Simulation summary

methylated a-SiO<sub>2</sub> (SiOCH model) with 2.8 Si-CH<sub>3</sub> and 1.4 OH per nm², reaction O-H* + Ta(NtBu)(NMe2)3 → O-Ta(NHtBu)(NMe2)3* (Ta(NtBu)(NMe2)3 = (tert-butylimido)tris(dimethylamido)tantalum) at a full inhibitor layer of (dimethylamino)trimethylsilane (bound by SiMe3(NMe2) + H* → SiC3H9* + C2H7N; 0.7 per nm²), surface cell area 1.45 nm², p = 10 Pa by transition-state theory on rev-vdW-DF2//r2SCAN+rVV10 (remark: not checked against measurements; one patch of a glass that a learned potential made; the slab may have a lower form; with estimated vibrations) -> log10 k<sub>fwd</sub> (k<sub>fwd</sub> in s⁻¹, adsorbed reactant) at 250 °C 3.4
amorphous Si<sub>3</sub>N<sub>4</sub> film surface with NH<sub>2</sub> and NH site densities of 4.3 and 4.3 nm⁻², respectively, reaction RuO4 → RuO4* (in which the surface's Si-N bond parts) at a full inhibitor layer of hexafluoroacetylacetone (enol) (bound by Hhfac + NH2* → C5HO2F6* + NH3; 1.7 per nm²), less one molecule per cell,, surface cell area 1.16 nm², p = 10 Pa by transition-state theory on optB88-vdW//r2SCAN+rVV10 (remark: not checked against measurements; a structure isn't fully relaxed; from a constrained structure, not a true saddle; its edge-sharing tetrahedra may be unusually reactive; one patch of a glass that a learned potential made; the slab has a lower form; with estimated vibrations) -> log10 k<sub>fwd</sub> (k<sub>fwd</sub> in s⁻¹, adsorbed reactant) at 250 °C -21.0
bare Ru(0001) surface, reaction Ru(chd)(CO)3 → Ru(chd)(CO)3* (between the inhibitors; Ru(chd)(CO)3 = tricarbonyl(1,3-cyclohexadiene)ruthenium) at a full inhibitor layer of ethanol (bound by EtOH → C2H5O* + ½ H2; 5.7 per nm²), less one molecule per cell,, surface cell area 1.57 nm², p = 10 Pa by transition-state theory on optB88-vdW//r2SCAN+rVV10 (remark: not checked against measurements; from a constrained structure, not a true saddle; the top may be a constrained point on the way into the layer; with estimated vibrations) -> log10 k<sub>fwd</sub> (k<sub>fwd</sub> in s⁻¹, adsorbed reactant) at 250 °C -0.8